Computed values

rhombohedral As3La8S4Se [R-3m, No. 166] by r²SCAN+rVV10 -> interband ε2 at 3 eV 4.9, interband ε2 at 5 eV 5.8
hexagonal AgAl3Sn2Y3 [P-62m, No. 189] by r2SCAN meta-GGA -> interband ε2 at 0.5 eV 30, interband ε2 at 0.75 eV 21, interband ε2 at 1 eV 22, interband ε2 at 1.25 eV 34, interband ε2 at 1.5 eV 35, interband ε2 at 2 eV 21
tetragonal Ga2In2Mg [P4/mbm, No. 127] by r2SCAN meta-GGA -> interband ε2 at 3 eV 6.8, interband ε2 at 5 eV 1.6
orthorhombic Al2CoSc [Cmcm, No. 63] by r2SCAN meta-GGA -> interband ε2 at 0.5 eV 53, interband ε2 at 0.75 eV 36, interband ε2 at 1 eV 27, interband ε2 at 1.25 eV 24, interband ε2 at 1.5 eV 22, interband ε2 at 2 eV 20
rhombohedral AlF6Zn [R-3, No. 148] by r2SCAN meta-GGA -> interband ε2 at 0.5 eV 16, interband ε2 at 0.75 eV 12, interband ε2 at 1 eV 5.3, interband ε2 at 1.25 eV 3.7, interband ε2 at 1.5 eV 1.8, interband ε2 at 2 eV 0.96
orthorhombic AgSnSrZn2 [Imm2, No. 44] by r2SCAN meta-GGA -> interband ε2 at 3 eV 11, interband ε2 at 5 eV 4.7
orthorhombic Au10CaSn [Pmmm, No. 47] by r2SCAN meta-GGA -> interband ε2 at 0.5 eV 89, interband ε2 at 0.75 eV 67, interband ε2 at 1 eV 40, interband ε2 at 1.25 eV 30, interband ε2 at 1.5 eV 19, interband ε2 at 2 eV 11
tetragonal Ru2Zr3 [P4/mmm, No. 123] by r2SCAN meta-GGA -> interband ε2 at 0.5 eV 76, interband ε2 at 0.75 eV 51, interband ε2 at 1 eV 38, interband ε2 at 1.25 eV 35, interband ε2 at 1.5 eV 27, interband ε2 at 2 eV 25